DFT results

SnRh2P [Pmmn] was studied in r²SCAN, where its Rh 4d partial density of states at the Fermi level per eV per Rh atom equals 0.47, its Sn 5s partial density of states at the Fermi level per eV per Sn atom equals 0.077, its Sn 5p partial density of states at the Fermi level per eV per Sn atom equals 0.25 and its P 3p partial density of states at the Fermi level per eV per P atom equals 0.35.
Within r²SCAN, LaNi2GaGe [P4/nmm] is found to have a La 5d partial density of states at the Fermi level per eV per La atom of 0.87, a La 4f partial density of states at the Fermi level per eV per La atom of 0.090, a Ni 3d partial density of states at the Fermi level per eV per Ni atom of 0.77, a Ga 4s partial density of states at the Fermi level per eV per Ga atom of 0.030, a Ga 4p partial density of states at the Fermi level per eV per Ga atom of 0.59 and a Ge 4s partial density of states at the Fermi level per eV per Ge atom of 0.057.
Within r2SCAN+U, Cr2Sr2O5N [P4/mmm] is found to have a Sr 4d partial density of states at the Fermi level per eV per Sr atom of 0.046, a Cr 3d partial density of states at the Fermi level per eV per Cr atom of 0.69, an O 2p partial density of states at the Fermi level per eV per O atom of 0.27 and a N 2p partial density of states at the Fermi level per eV per N atom of 0.040.
Zr3PdZn8 [R3m] was studied in r²SCAN, where its Zr 4d partial density of states at the Fermi level per eV per Zr atom equals 0.78, its Pd 4d partial density of states at the Fermi level per eV per Pd atom equals 0.13 and its Zn 3d partial density of states at the Fermi level per eV per Zn atom equals 0.010.
Within r2SCAN+rVV10, SrBa2Te2 [P4/mbm] is found to have a Ba 5d partial density of states at the Fermi level per eV per Ba atom of 0.31, a Sr 4d partial density of states at the Fermi level per eV per Sr atom of 0.14, a Te 5s partial density of states at the Fermi level per eV per Te atom of 0.003 and a Te 5p partial density of states at the Fermi level per eV per Te atom of 0.014.
Zn3Rh4Ge [P4/mmm] was studied in r²SCAN, where its Rh 4d partial density of states at the Fermi level per eV per Rh atom equals 0.42, its Zn 3d partial density of states at the Fermi level per eV per Zn atom equals 0.012, its Ge 4s partial density of states at the Fermi level per eV per Ge atom equals 0.028 and its Ge 4p partial density of states at the Fermi level per eV per Ge atom equals 0.13.
Within r²SCAN, ScSi3 [Cmcm] is found to have a Sc 3d partial density of states at the Fermi level per eV per Sc atom of 0.44 and a Si 3p partial density of states at the Fermi level per eV per Si atom of 0.21.
MnSrGe2 [P2_1/m] was studied in r²SCAN, where its Sr 4d partial density of states at the Fermi level per eV per Sr atom equals 0.24, its Mn 3d partial density of states at the Fermi level per eV per Mn atom equals 0.37, its Ge 4s partial density of states at the Fermi level per eV per Ge atom equals 0.032 and its Ge 4p partial density of states at the Fermi level per eV per Ge atom equals 0.28.
GaBa3Sb2O9 [P-3m1] was studied in r²SCAN, where its Ba 5d partial density of states at the Fermi level per eV per Ba atom equals 0.001, its Ga 4s partial density of states at the Fermi level per eV per Ga atom equals 0.032, its Ga 4p partial density of states at the Fermi level per eV per Ga atom equals 0.022, its Sb 5s partial density of states at the Fermi level per eV per Sb atom equals 0.13, its Sb 5p partial density of states at the Fermi level per eV per Sb atom equals 0.025 and its O 2p partial density of states at the Fermi level per eV per O atom equals 0.032.
HfP (hafnium phosphide) [R3m] was studied in r²SCAN, where its Hf 5d partial density of states at the Fermi level per eV per Hf atom equals 0.28 and its P 3p partial density of states at the Fermi level per eV per P atom equals 0.020.
Within r²SCAN, Fe7Y2B3 [P6/mmm] is found to have an Y 4d partial density of states at the Fermi level per eV per Y atom of 0.21, a Fe 3d partial density of states at the Fermi level per eV per Fe atom of 0.29 and a B 2p partial density of states at the Fermi level per eV per B atom of 0.11.
ScGa5 [Cmmm] was studied in r²SCAN, where its Sc 3d partial density of states at the Fermi level per eV per Sc atom equals 0.73, its Ga 4s partial density of states at the Fermi level per eV per Ga atom equals 0.11 and its Ga 4p partial density of states at the Fermi level per eV per Ga atom equals 0.29.
Zn2Ag [Cmcm] was studied in r²SCAN, where its Ag 4d partial density of states at the Fermi level per eV per Ag atom equals 0.034 and its Zn 3d partial density of states at the Fermi level per eV per Zn atom equals 0.005.
SnCu2Pd5 [I4/mmm] was studied in r²SCAN, where its Pd 4d partial density of states at the Fermi level per eV per Pd atom equals 0.34, its Cu 3d partial density of states at the Fermi level per eV per Cu atom equals 0.12, its Sn 5s partial density of states at the Fermi level per eV per Sn atom equals 0.13 and its Sn 5p partial density of states at the Fermi level per eV per Sn atom equals 0.26.
Within r²SCAN, Zn4Cu7Ge [P-1] is found to have a Cu 3d partial density of states at the Fermi level per eV per Cu atom of 0.072, a Zn 3d partial density of states at the Fermi level per eV per Zn atom of 0.007, a Ge 4s partial density of states at the Fermi level per eV per Ge atom of 0.073 and a Ge 4p partial density of states at the Fermi level per eV per Ge atom of 0.35.
Within r²SCAN, Ga3Nb12Si [Pmmm] is found to have a Nb 4d partial density of states at the Fermi level per eV per Nb atom of 1.57, a Ga 4s partial density of states at the Fermi level per eV per Ga atom of 0.044, a Ga 4p partial density of states at the Fermi level per eV per Ga atom of 0.48 and a Si 3p partial density of states at the Fermi level per eV per Si atom of 0.38.
SnAgCs2Cl6 [I4/mmm] was studied in r2SCAN+rVV10, where its Ag 4d partial density of states at the Fermi level per eV per Ag atom equals 0.095, its Sn 5s partial density of states at the Fermi level per eV per Sn atom equals 0.45, its Sn 5p partial density of states at the Fermi level per eV per Sn atom equals 0.020 and its Cl 3p partial density of states at the Fermi level per eV per Cl atom equals 0.11.
Ir3FeCa2Si4 [P-4m2] was studied in r²SCAN, where its Ca 3d partial density of states at the Fermi level per eV per Ca atom equals 0.34, its Fe 3d partial density of states at the Fermi level per eV per Fe atom equals 1.22, its Ir 5d partial density of states at the Fermi level per eV per Ir atom equals 0.45 and its Si 3p partial density of states at the Fermi level per eV per Si atom equals 0.35.
Within r²SCAN, Al2IrBa [R-3m] is found to have a Ba 5d partial density of states at the Fermi level per eV per Ba atom of 0.98, an Ir 5d partial density of states at the Fermi level per eV per Ir atom of 0.37 and an Al 3p partial density of states at the Fermi level per eV per Al atom of 0.45.
CaPdSb [Pnma] was studied in r²SCAN, where its Ca 3d partial density of states at the Fermi level per eV per Ca atom equals 0.30, its Pd 4d partial density of states at the Fermi level per eV per Pd atom equals 0.35, its Sb 5s partial density of states at the Fermi level per eV per Sb atom equals 0.024 and its Sb 5p partial density of states at the Fermi level per eV per Sb atom equals 0.61.
In3CuPt2YGd2 [Amm2] was studied in r²SCAN, where its Gd 5d partial density of states at the Fermi level per eV per Gd atom equals 0.77, its Gd 4f partial density of states at the Fermi level per eV per Gd atom equals 0.041, its Y 4d partial density of states at the Fermi level per eV per Y atom equals 0.76, its Pt 5d partial density of states at the Fermi level per eV per Pt atom equals 0.18, its Cu 3d partial density of states at the Fermi level per eV per Cu atom equals 0.070 and its In 5s partial density of states at the Fermi level per eV per In atom equals 0.034.
Within r2SCAN+rVV10, K3Pb2CeSe6 [C2/m] is found to have a Pb 6s partial density of states at the Fermi level per eV per Pb atom of 0.56, a Pb 6p partial density of states at the Fermi level per eV per Pb atom of 0.021, a Ce 5d partial density of states at the Fermi level per eV per Ce atom of 0.19, a Ce 4f partial density of states at the Fermi level per eV per Ce atom of 0.89 and a Se 4p partial density of states at the Fermi level per eV per Se atom of 0.73.
Pt3Cu3Se8 [R-3m] was studied in r²SCAN, where its Cu 3d partial density of states at the Fermi level per eV per Cu atom equals 0.44, its Pt 5d partial density of states at the Fermi level per eV per Pt atom equals 0.049 and its Se 4p partial density of states at the Fermi level per eV per Se atom equals 0.28.
Within r²SCAN, Bi2InPd7 [I4/mmm] is found to have a Pd 4d partial density of states at the Fermi level per eV per Pd atom of 0.16, an In 5s partial density of states at the Fermi level per eV per In atom of 0.11, an In 5p partial density of states at the Fermi level per eV per In atom of 0.26, a Bi 6s partial density of states at the Fermi level per eV per Bi atom of 0.036 and a Bi 6p partial density of states at the Fermi level per eV per Bi atom of 0.41.